Q: What does SevenNet-l3i5 (machine-learned potential) give for Cr2Ga in I4/mmm, tetragonal?
A: The C44 is 61.00 GPa, the Hill-averaged Poisson ratio is 0.390, the longitudinal sound velocity v_l (polycrystalline) is 5.306 km s⁻¹, the transverse wave speed c_T in a polycrystalline solid is 2.256 km s⁻¹ and the Debye temperature from elastic constants is 326.1 K.

Q: What does LDA give for AuCuSn2 in P3m1 (+1% uniaxial strain along [0001]) (remark: doubtful)?
A: The E(ε) − E(0) is 0.967 meV atom⁻¹.

Task: estimate the GLLB-SC result for MgZnSc4O8 in F-43m, cubic (uniaxial [001] strain of -1.2%).
Answer: harmonic average of the effective mass of holes over crystal directions 1.279 m_0

Task: estimate the PET-OMat-S (machine-learned potential) result for MnPtGeSi in P2_1, monoclinic.
Answer: G_H 53.85 GPa, E_VRH 141.2 GPa, Hill-averaged Poisson ratio 0.311, longitudinal sound velocity v_l (polycrystalline) 4.369 km s⁻¹, transverse wave speed c_T in a polycrystalline solid 2.288 km s⁻¹ and Debye temperature from elastic constants 315.0 K